r2SCAN ΔSCF on r2SCAN+rVV10 geometries gives an N atom (in C6H19N3Sb; bonded to 2 C and Sb) of reacted Sb(NMe2)3 (turned into C6H19N3Sb (with H from the slab, on O)) on α-cristobalite SiO2(101) with 4.9 single silanols per nm² (coverage 0.61 per nm²) (remark: not checked against measurements; other products may be lower; less sure, as electrons probably drifted into a level that the hole pulls down) a core-level N 1s binding-energy shift (relative to N bonded to 2 C and Sb in gaseous Sb(NMe2)3) of -0.02 eV and a final-state (screening) part of the N 1s shift (relative to N bonded to 2 C and Sb in gaseous Sb(NMe2)3) of -0.62 eV.
r2SCAN ΔSCF on r2SCAN+rVV10 geometries predicts that an N atom (in C4H15HfN4; bonded to H, N and Hf; accepting an H bond from N) of the adsorbed product of the step N-Hf(NMe2)3* + N2H4 → N-Hf(NMe2)2(NHNH2)* + HNMe2 (earlier: Hf(NMe2)4 binds at N-H and loses NMe2 as HNMe2) on β-Si3N4(0001) (6.0 NH2/nm², 6.0 NH/nm²) (at a coverage of 0.67/nm²) (remark: not checked against measurements; the product may have lower forms) has a N 1s XPS chemical shift referenced to the N atom bonded to N and 2 H in the free N2H4 molecule of -3.95 eV, a N 1s BE shift due to initial-state effects (ref. N bound to 2 H and N in N2H4 vapour) of -1.50 eV and a relaxation contribution to the N 1s chemical shift, referenced to nitrogen bonded to 2 H and one N in the free N2H4 molecule of -2.45 eV.